{"formula": "C migration along the Σ5 (210)[001] symmetric tilt grain boundary in fcc Ag", "xc": "RPBE", "remark": "the same calculation in r2SCAN missed its lab check", "energy of the segregated solute minus that at its most stable site in bulk Ag [eV]": -0.19}